First-principles data

A neutral vacancy on the chlorine sublattice in MgMnBi2S4Cl2 (C2/m) (30-atom cell) was studied in DFT (PBEsol) (remark: not the ground state), where its calculated gap between filled and empty levels equals 0.000 eV.